At the DD-PBE0 on HSE06 geometries level, an Os_C center in diamond (C) (charge -1, spin 1/2, about C3v symmetry, nucleus: Os with 12 C at 1.82 to 2.59 Å, part of the defect and with the most spin) (remark: transition-metal guests' couplings missed their lab check; much of the isotropic part may be the PAW potential's error; the PAW potential made test molecules' isotropic parts too large; the orbital term is left out, and may be large; the isotropic part lacks core polarization) shows an isotropic ¹⁸⁹Os hyperfine coupling a of 5.95 MHz.